First-principles data

Formula  Space group  System  Functional  Tensile surface stress averaged over directions [N/m]
tantalum molybdenum carbide (Ta2Mo2C3)  C2/m  (31-1) facet, terminated by Mo over Ta2C3  r2SCAN meta-GGA  4.2
TlBiTe2 (thallium bismuth ditelluride)  R-3m  (0001) facet, terminated by a half layer of Tl over Te  r²SCAN+rVV10  0.4
lanthanum cobalt gallium carbide (La2Co2Ga2C)  C2/m  (001) facet, terminated by La over Ga  r2SCAN meta-GGA  1.0
molybdenum arsenide (Mo5As4)  I4/m  (310) facet, terminated by As over Mo, As and Mo  r2SCAN meta-GGA  0.3
lanthanum aluminum germanide (La2Al2Ge)  Cmcm  (010) facet, terminated by La over Ge  r2SCAN meta-GGA  1.1
La6SiP2Se3  C2/m  (001) surface, ending in half a plane of Si over La  r²SCAN+rVV10  0.6
niobium boride (Nb2B3)  Cmcm  (110) facet, terminated by Nb over Nb and B  r2SCAN meta-GGA  2.5
B19 WIr  Pmma  (100) surface, ending in WIr over WIr  r2SCAN meta-GGA  3.0